Calculated properties

We ran r2SCAN+rVV10 on the reaction Zn-O + NH3 → Zn-NH2 + H-O of one molecule with one Zn-O bond in amorphous InGaZnO4 (at one 1.95 Å bond picked for a low transition state and for a low product, with the attacked Zn bonded to 4 O, and the leaving O to 2 Zn, 1 Ga and 1 In at angles of 90°, 104° and 157° to the bond) (remark: barely checked against measurements; a learned potential made the glass; other bonds change too; probably about 0.2 eV too low, to judge by coupled cluster on molecules; the search is unsure in glasses with a metal; the attacked bond doesn't fully break; a higher saddle may lie on the way) and found that its transition-state energy (relative to the free gas and the empty glass) is -0.03 eV.